Calculated properties

formula; symmetry; case; functional; remark; result
Nb2LaRbO7; Imma, no. 74; mobile holes (h⁺); r2SCAN+SOC; The holes are so heavy that they may hop rather than move in bands, which the calculation assumes; "Seebeck coefficient at 300 K (doping 1e+18 per cm³) 730 μV/K; Seebeck coefficient at 300 K (doping 1e+19 per cm³) 532 μV/K; Seebeck coefficient at 300 K (doping 1e+20 per cm³) 334 μV/K; Seebeck coefficient at 300 K (doping 1e+21 per cm³) 147 μV/K"
B3 BeSe; -; mobile holes (h⁺); HSE06+SOC; -; "Seebeck coefficient at 300 K (doping 1e+18 per cm³) 483 μV/K; Seebeck coefficient at 300 K (doping 1e+19 per cm³) 288 μV/K; Seebeck coefficient at 300 K (doping 1e+20 per cm³) 121 μV/K; Seebeck coefficient at 300 K (doping 1e+21 per cm³) 40 μV/K"
YAgS2; P3m1; holes; r2SCAN+SOC; -; "Seebeck coefficient at 300 K (doping 1e+18 per cm³) 648 μV/K; Seebeck coefficient at 300 K (doping 1e+19 per cm³) 450 μV/K; Seebeck coefficient at 300 K (doping 1e+20 per cm³) 254 μV/K; Seebeck coefficient at 300 K (doping 1e+21 per cm³) 81 μV/K"
CuSrAs; P6_3/mmc, no. 194; mobile holes (h⁺); r2SCAN+SOC; The undoped crystal's own electrons and holes change the coefficient by 10 μV/K or more up to 10¹⁹ per cm³ at 300 K, up to 10¹⁹ at 600 K and up to 10²⁰ at 900 K, and the second set's often at heavier doping and lower temperature too. Those values hang on the gap, and on giving electrons and holes the same relaxation time. r2SCAN usually makes a gap too narrow. HSE06 gives these bands a gap of 0.49 eV; "Seebeck coefficient at 300 K (doping 1e+18 per cm³) 84 μV/K; Seebeck coefficient at 300 K (doping 1e+19 per cm³) 152 μV/K; Seebeck coefficient at 300 K (doping 1e+20 per cm³) 65 μV/K"
GeSiO4; I-4, no. 82; electrons in the conduction band; r2SCAN+SOC; -; "Seebeck coefficient at 300 K (doping 1e+18 per cm³) -413 μV/K; Seebeck coefficient at 300 K (doping 1e+19 per cm³) -222 μV/K; Seebeck coefficient at 300 K (doping 1e+20 per cm³) -73 μV/K"
AuAlS2; R-3m; electrons; r2SCAN+SOC; -; "Seebeck coefficient at 300 K (doping 1e+18 per cm³) -458 μV/K; Seebeck coefficient at 300 K (doping 1e+19 per cm³) -264 μV/K; Seebeck coefficient at 300 K (doping 1e+20 per cm³) -97 μV/K; Seebeck coefficient at 300 K (doping 1e+21 per cm³) -23 μV/K"
2H-GaAgO2; -; mobile holes (h⁺); HSE06+SOC; -; "Seebeck coefficient at 300 K (doping 1e+18 per cm³) 742 μV/K; Seebeck coefficient at 300 K (doping 1e+19 per cm³) 544 μV/K; Seebeck coefficient at 300 K (doping 1e+20 per cm³) 347 μV/K; Seebeck coefficient at 300 K (doping 1e+21 per cm³) 167 μV/K"
huntite-type YSc3B4O12; -; electrons in the conduction band; r2SCAN+SOC; The electrons are so heavy that they may hop rather than move in bands, which the calculation assumes; "Seebeck coefficient at 300 K (doping 1e+18 per cm³) -790 μV/K; Seebeck coefficient at 300 K (doping 1e+19 per cm³) -592 μV/K; Seebeck coefficient at 300 K (doping 1e+20 per cm³) -393 μV/K; Seebeck coefficient at 300 K (doping 1e+21 per cm³) -192 μV/K"
triclinic CaGe2O5; -; electrons in the conduction band; r2SCAN+SOC; -; "Seebeck coefficient at 300 K (doping 1e+18 per cm³) -362 μV/K; Seebeck coefficient at 300 K (doping 1e+19 per cm³) -176 μV/K; Seebeck coefficient at 300 K (doping 1e+20 per cm³) -51 μV/K"
MgInGaF6; P312; holes; HSE06+SOC; -; "Seebeck coefficient at 300 K (doping 1e+18 per cm³) 616 μV/K; Seebeck coefficient at 300 K (doping 1e+19 per cm³) 419 μV/K; Seebeck coefficient at 300 K (doping 1e+20 per cm³) 228 μV/K; Seebeck coefficient at 300 K (doping 1e+21 per cm³) 84 μV/K"
Pt2CsSe3; R-3m, no. 166; mobile holes (h⁺); HSE06+SOC; -; "Seebeck coefficient at 300 K (doping 1e+18 per cm³) 625 μV/K; Seebeck coefficient at 300 K (doping 1e+19 per cm³) 428 μV/K; Seebeck coefficient at 300 K (doping 1e+20 per cm³) 236 μV/K; Seebeck coefficient at 300 K (doping 1e+21 per cm³) 81 μV/K"
Al2BaO4; Ama2, no. 40; mobile holes (h⁺); HSE06+SOC; -; "Seebeck coefficient at 300 K (doping 1e+18 per cm³) 586 μV/K; Seebeck coefficient at 300 K (doping 1e+19 per cm³) 388 μV/K; Seebeck coefficient at 300 K (doping 1e+20 per cm³) 202 μV/K; Seebeck coefficient at 300 K (doping 1e+21 per cm³) 82 μV/K"